Computed values

According to DFT (LDA), monoclinic Sc4S3O3 (C2) has an electron effective mass m* of 0.62 m0. According to DFT (PBEsol), Sc5Co4Cu (P4/mmm) has a heat of formation of -0.35 eV per atom. At the PET-MAD-S 1.6 (machine-learned potential) level, K2Cu2SeTe (P-6m2) shows an elastic tensor component C44 of 16.38 GPa, a VRH Poisson's ratio of 0.238, a longitudinal wave speed c_L in a polycrystal of 3.880 km/s, an aggregate shear-wave velocity V_S of 2.275 km/s and an elastic-constant Debye temperature T_D of 251.9 K. According to hybrid DFT (HSE06), rhombohedral CdZnIn4O8 (R3m) (+0.8% equibiaxial strain in (0001)) has a calculated band gap E_g of 2.07 eV. According to DFT (PBEsol), AlGaTe3 (Cc) has a mean atomic volume of 31.0 Å3/atom. At the hybrid DFT (HSE06) level, orthorhombic ZrTi5Ga2N2 (Amm2) shows a heat of formation of -1.14 eV per atom. According to DFT (PBEsol), cubic LiMoOsAl (F-43m) (+1.2% equibiaxial strain in (001)) (remark: without LO-TO splitting) has a maximum zone-center phonon frequency (no LO-TO splitting) of 473 1/cm. At the PBEsol+D3 level, orthorhombic KLi2P (Pmmn) shows a heat of formation of -0.60 eV per atom. According to vdW-DF3-opt2, CaZrGa (P4/nmm) has a heat of formation of -0.33 eV per atom. According to DFT (r2SCAN), isokite (CaMgPO4F) (remark: without LO-TO splitting) has a maximum zone-center phonon frequency (no LO-TO splitting) of 1067 1/cm. At the DFT (PBEsol) level, monoclinic Cd2SnSeS3 (Cm) shows a mean electronic dielectric constant ε_∞ of 6.447 and a mean long-wavelength refractive index of 2.539. According to DFT (r2SCAN), MgRh2CuB (P4/mmm) has a mass density of 7.782 g/cm3, an average distance from each atom to its closest neighbor of 2.160 Å, a lattice parameter a of 4.083 Å, a cell length c of 3.897 Å and an average nearest-neighbor distance at the 2-coordinate Cu site of 1.948 Å.